DFT results

At the r²SCAN+rVV10 level, the reaction [C4H9S]* + MoO2Cl2 → Cl* + [C4H9S]MoO2Cl* at a full inhibitor layer of butanethiol (bound by BuSH + OH* → C4H9S* + H2O; 3.8 per nm²), less one molecule per cell, on (-111) facet of monoclinic HfO2 bearing 2.3 terminal and 2.3 bridging hydroxyl (OH) groups per square nanometer (1.31 nm² supercell) (remark: not checked against measurements; from a constrained structure, not a true saddle) shows an E_TS − E(separated reactants) of -1.21 eV and a transition-state energy relative to the adsorbed state of 0.79 eV.